Computed values

crystal  space group  method  remark  formation energy from the elements [eV per atom]  lab value
Cd6ZnS7  R3m  r²SCAN+rVV10  -  -0.85  -
ordered HgSi0.5Ge0.5P2  I-4  hybrid DFT (HSE06)  -  -0.08  -
ordered Hf0.5Zr0.5STe  P-3m1  r²SCAN+rVV10  -  -1.39  -
YTiMoIr2  I-4m2  DFT (LDA)  doubtful: it includes the strain energy of another functional's geometry  -0.51  -
Nb3Mo3Ge2Si  P-62m  DFT (LDA)  -  -0.48  -
ullmannite-type IrSbSe  -  DFT (r2SCAN)  -  -0.54  -
RbBaP  P6_3/mmc  optB88-vdW  -  -0.81  -
CsNO3  Pmmn  DFT (r2SCAN)  -  -1.07  CsNO3 (P31): formation enthalpy = -506 kJ/mol, or -1.049 eV/atom (298 K)
RbK2ReO4  I-4  DFT (r2SCAN)  -  -1.82  -
YRhAuIn  Pmmm  r²SCAN+SOC  -  -0.65  -
HfTiNi3W  R3m  WC  doubtful: it includes the strain energy of another functional's geometry  -0.25  -
Na2MgH4  I4/mmm  DFT (r2SCAN)  -  -0.29  -
V4Ru6ZnIn  I4/mmm  DFT (r2SCAN)  -  -0.34  -
Y5Te  P4/mmm  hybrid DFT (HSE06)  doubtful: it includes the strain energy of another functional's geometry  -0.42  -
ordered Mg0.75Zn0.25Se  Amm2  vdW-DF2  -  -1.26  -
Ga3BP3Sb  Amm2  r²SCAN+SOC  -  -0.28  -
Mg2Ti2Au2AgZn  P-4m2  rVV10  -  -0.30  -
Ru3ZnAl4  Pmmm  DFT-PBEsol  -  -0.55  -
MgY2SnN4  I-42m  DFT (r2SCAN)  -  -1.01  -
Pt3Cd  Cmmm  DFT (r2SCAN)  -  -0.24  -
ordered Hf0.25Zr0.25Ti0.5N  Pmmm  PET-MAD-S 1.6 (machine-learned potential)  -  -1.92  -
Sn2HfSiO8  Cmmm  WC  doubtful: it includes the strain energy of another functional's geometry  -2.31  -
Cu2HgGeTeSSe2  P1  DFT (r2SCAN)  -  -0.27  -
ordered AlAs0.25Sb0.75  Pmm2  DFT (LDA)  -  -0.22  -
Ge11Si5  P3m1  BLYP  doubtful: it includes the strain energy of another functional's geometry  0.09  -
TiNbAl4  Amm2  hybrid DFT (HSE06)  -  -0.46  -
SnWS4  P2/m  optB88-vdW  -  -0.58  -
Y3LuGaB3  Cm  DFT (r2SCAN)  -  -0.35  -
SrPd2GeP  I4mm  DFT-PBEsol  -  -0.83  -
NiRhAl3  Cmcm  DFT (r2SCAN)  -  -0.72  -
ordered In0.25Al0.75Sb0.5As0.5  R3m  vdW-DF2  -  -0.38  -
CaAgRhH6  F-43m  MS2  -  -0.31  -